formula	symmetry	theory	remark	Bi2OS2–Y2OS2 mixing energy (Ibam endmembers as reference) [meV/atom]
YBi3O2S4	Cm	PBEsol	doubtful: the cell and its end members may not have kept one structure	6.157